First-principles data

Within evGW0@r²SCAN, orthorhombic perovskite SrZrO3 (space group Pnma, #62) is found to have a calculated E_gap of 5.7 eV.